Crystal  Case  Functional  Remark  Result
InGaZnO4 (amorphous, low density, 4.75 g/cm³)  O atom (bonded to 3 In at 2.06 to 2.12 Å), melt-quench model no. 3, without defects  HSE06 on r²SCAN geometries  such values missed their lab check; a learned potential made the glass  ¹⁷O C_Q 4.25 MHz
amorphous InGaZnO_x (In/Ga/Zn molar ratio 2/1/1)  O atom (bonded to 1 In and 2 Ga; 3.40 Å from the defect) at interstitial H (charge -1; as a hydroxyl; nearest metals Zn at 2.5 Å, Zn at 2.6 Å, In at 2.6 Å, In at 2.8 Å and Ga at 2.8 Å)  HSE06 on r²SCAN geometries  such values missed their lab check; a learned potential made the glass; metals trap two of the electrons, and in HSE06 such forms are almost never as stable as charge +1; includes a lasting rearrangement of the glass  ¹⁷O C_Q 5.98 MHz
amorphous In-Ga-Zn oxide (In:Ga:Zn = 3:1:2)  O atom (bonded to 1 In, 1 Ga and 1 Zn at 1.84 to 2.32 Å), defect-free, quenched sample 4  r2SCAN meta-GGA  such values missed their lab check; a learned potential made the glass  ¹⁷O C_Q -3.48 MHz; electric field gradient asymmetry parameter 0.57
amorphous In-Ga oxide (In:Ga = 1:2)  O atom (bonded to 1 In and 2 Ga at 1.83 to 2.15 Å), defect-free, quenched sample 2  r2SCAN meta-GGA  such values missed their lab check; a learned potential made the glass  ¹⁷O C_Q 6.25 MHz; electric field gradient asymmetry parameter 0.16
amorphous Ga2O3  O atom (bonded to 4 Ga; 3.14 Å from the defect) at an O vacancy holding one H (charge +1; as H on metal; the missing O was bonded to 3 Ga; nearest metals Ga at 1.9 Å, Ga at 2.2 Å, Ga at 2.3 Å, Ga at 3.3 Å and Ga at 3.7 Å)  HSE06 on r²SCAN geometries  such values missed their lab check; a learned potential made the glass  ¹⁷O C_Q 2.40 MHz
amorphous InGaZnO_x (In/Ga/Zn molar ratio 2/1/2)  O atom (bonded to 1 In, 1 Ga and 2 Zn; 3.66 Å from the defect) at interstitial H (charge -1; as H on metal; nearest metals Ga at 1.6 Å, Ga at 2.1 Å, Zn at 2.9 Å, Ga at 3.2 Å and Ga at 3.2 Å)  HSE06 on r²SCAN geometries  such values missed their lab check; a learned potential made the glass; usually not the lowest form at this charge  ¹⁷O C_Q 4.00 MHz
amorphous indium-zinc oxide (1:3 In:Zn)  O atom (bonded to 2 In and 2 Zn; 2.77 Å from the defect) at an O vacancy (charge +2; the missing O was bonded to 2 In and 2 Zn; nearest metals In at 2.1 Å, Zn at 2.6 Å, Zn at 2.6 Å, In at 2.7 Å and Zn at 3.2 Å)  r2SCAN meta-GGA  such values missed their lab check; a learned potential made the glass; includes a lasting rearrangement of the glass  ¹⁷O C_Q 3.65 MHz; electric field gradient asymmetry parameter 0.89